{"compound": "the gas-phase abstraction Ru(cymene)(tmm) + CH3 → Ru(cyclo[C(CH(CH3)2)CHCHC(CH2)CHCH])(tmm) + CH4", "system": "cymene: p-cymene, tmm: trimethylenemethane", "method": "ωB97M-V//ωB97X-D3(BJ)", "remark": "this method missed its lab check on transition metals' reaction enthalpies", "enthalpy of reaction at 298 K [kJ/mol]": -54.0, "reaction Gibbs energy ΔrG at 100 °C and 1 bar [kJ/mol]": -49.1, "reaction Gibbs energy ΔrG at 200 °C and 1 bar [kJ/mol]": -47.9, "reaction Gibbs energy ΔrG at 300 °C and 1 bar [kJ/mol]": -46.5, "reaction Gibbs energy ΔrG at 400 °C and 1 bar [kJ/mol]": -45.2}
{"compound": "the gas-phase insertion RuCl2(CO)3 + SiCl2 → Ru(SiCl3)Cl(CO)3", "method": "PW6B95-D3(BJ)//ωB97X-D3(BJ)", "remark": "the same calculation in ωB97M-V missed its lab check on transition metals' reaction enthalpies", "enthalpy of reaction at 298 K [kJ/mol]": -281.6}
{"compound": "gas-phase silylation Ir(acac)(CO)2 + Si2Cl6 → Ir(SiCl3)(CO)2 + SiCl3OC(CH3)(CHC(CH3)(O))", "system": "acac: acetylacetonate", "method": "PW6B95-D3(BJ)//ωB97X-D3(BJ)", "remark": "not checked against measurements; an atom bridges the metal and another atom in the product", "enthalpy of reaction at 298 K [kJ/mol]": 31.0}
{"compound": "vapor-phase conversion of Ti(CH3)Cl3 and SiH(CH3)3 into TiH(CH3)Cl2 and SiCl(CH3)3 by exchange of ligands", "method": "CCSD(T)//ωB97X-D3(BJ)", "remark": "not checked against measurements", "enthalpy of reaction at 298 K [kJ/mol]": 83.0}
{"compound": "Rh(acac) + HF → RhH(acac)F (oxidative addition, gas phase)", "system": "acac: acetylacetonate", "method": "PBE0-D3(BJ)//ωB97X-D3(BJ)", "remark": "the same calculation in ωB97M-V missed its lab check on transition metals' reaction enthalpies; a ground state's spin is unsure", "enthalpy of reaction at 298 K [kJ/mol]": -83.2}
{"compound": "gas-phase reaction Nb(NH2)3Cl2 + NH3 → Nb(NH2)4Cl + HCl", "method": "r2SCAN-D4//ωB97X-D3(BJ)", "remark": "the same calculation in ωB97M-V missed its lab check on transition metals' reaction enthalpies", "enthalpy of reaction at 298 K [kJ/mol]": 68.4}
{"compound": "vapor-phase SiF2 insertion into a bond of HfI4 producing Hf(SiF2I)I3", "method": "ωB97M-V//ωB97X-D3(BJ)", "remark": "this method missed its lab check on transition metals' reaction enthalpies; the bond is only partly broken in the product", "enthalpy of reaction at 298 K [kJ/mol]": -30.5, "reaction Gibbs energy ΔrG at 100 °C and 1 bar [kJ/mol]": 26.1, "reaction Gibbs energy ΔrG at 200 °C and 1 bar [kJ/mol]": 41.9, "reaction Gibbs energy ΔrG at 300 °C and 1 bar [kJ/mol]": 57.5, "reaction Gibbs energy ΔrG at 400 °C and 1 bar [kJ/mol]": 73.1}
{"compound": "homogeneous gas-phase step Sn(N(CH3)2)4 + CH3 ⟶ CH4 + Sn(CH3NCH2)(N(CH3)2)3", "method": "ωB97M-V//ωB97X-D3(BJ)", "enthalpy of reaction at 298 K [kJ/mol]": -64.6, "reaction Gibbs energy ΔrG at 100 °C and 1 bar [kJ/mol]": -70.6, "reaction Gibbs energy ΔrG at 200 °C and 1 bar [kJ/mol]": -72.2, "reaction Gibbs energy ΔrG at 300 °C and 1 bar [kJ/mol]": -73.8, "reaction Gibbs energy ΔrG at 400 °C and 1 bar [kJ/mol]": -75.3}
{"compound": "gas-phase ligand exchange PtH2(CH3)Cp + SiH4 → PtH3Cp + SiH3CH3", "method": "PW6B95-D3(BJ)//ωB97X-D3(BJ)", "remark": "not checked against measurements", "enthalpy of reaction at 298 K [kJ/mol]": -65.4}
{"compound": "gas-phase oxidative addition MoHCp(CO)2 + SiH2Cl2 → MoH(SiH2Cl)CpCl(CO)2", "method": "PW6B95-D3(BJ)//ωB97X-D3(BJ)", "remark": "the same calculation in ωB97M-V missed its lab check on transition metals' reaction enthalpies", "enthalpy of reaction at 298 K [kJ/mol]": -112.5}
{"compound": "homogeneous gas-phase step Sb(N(CH3)2)3 + CH3 ⟶ CH4 + Sb(CH3NCH2)(N(CH3)2)2", "method": "ωB97M-V//ωB97X-D3(BJ)", "enthalpy of reaction at 298 K [kJ/mol]": -64.2, "reaction Gibbs energy ΔrG at 100 °C and 1 bar [kJ/mol]": -66.3, "reaction Gibbs energy ΔrG at 200 °C and 1 bar [kJ/mol]": -66.8, "reaction Gibbs energy ΔrG at 300 °C and 1 bar [kJ/mol]": -67.3, "reaction Gibbs energy ΔrG at 400 °C and 1 bar [kJ/mol]": -67.7}
{"compound": "the gas-phase silylation V(N(CH3)2)4 + SiH4 → V(N(CH3)2)3(SiH3) + HN(CH3)2", "method": "r2SCAN-D4//ωB97X-D3(BJ)", "remark": "not checked against measurements", "enthalpy of reaction at 298 K [kJ/mol]": 84.0}
{"compound": "gas-phase reaction Ni(CH2CHCH2)2 + CH3SH → Ni(CH2CHCH2)(CH3S) + CH3CHCH2", "method": "ωB97M-V//ωB97X-D3(BJ)", "remark": "this method missed its lab check on transition metals' reaction enthalpies", "enthalpy of reaction at 298 K [kJ/mol]": 10.3, "reaction Gibbs energy ΔrG at 100 °C and 1 bar [kJ/mol]": 2.6, "reaction Gibbs energy ΔrG at 200 °C and 1 bar [kJ/mol]": 0.7, "reaction Gibbs energy ΔrG at 300 °C and 1 bar [kJ/mol]": -1.0, "reaction Gibbs energy ΔrG at 400 °C and 1 bar [kJ/mol]": -2.6}
{"compound": "gas-phase reaction MoO2Br2 + Si(NH2)4 → MoO2(NH2)Br + SiBr(NH2)3", "system": "second reactant: a molecular model of an amino group; surface modeled: silicon nitride", "method": "r2SCAN-D4//ωB97X-D3(BJ)", "remark": "not checked against measurements; the pair has a much lower bound form, so the molecule may stay on the site instead", "enthalpy of reaction at 298 K [kJ/mol]": 8.7}
{"compound": "the gas-phase ligand exchange MoOCl4 + In(CH3)3 → MoO(CH3)Cl3 + In(CH3)2Cl", "method": "PBE0-D3(BJ)//ωB97X-D3(BJ)", "remark": "not checked against measurements", "enthalpy of reaction at 298 K [kJ/mol]": -74.1}
{"compound": "gas-phase reaction Hf(CH3O)(MeCp)2(CH3) + Si(O)(OSiH3)2 → Hf(OSi(OCH3)(OSiH3)2)(MeCp)2(CH3)", "system": "second reactant: a molecular model of a silanone, which is an Si=O; surface modeled: silica", "method": "ωB97M-V//ωB97X-D3(BJ)", "remark": "not checked against measurements", "enthalpy of reaction at 298 K [kJ/mol]": -349.8, "reaction Gibbs energy ΔrG at 100 °C and 1 bar [kJ/mol]": -272.6, "reaction Gibbs energy ΔrG at 200 °C and 1 bar [kJ/mol]": -251.2, "reaction Gibbs energy ΔrG at 300 °C and 1 bar [kJ/mol]": -229.8, "reaction Gibbs energy ΔrG at 400 °C and 1 bar [kJ/mol]": -208.6}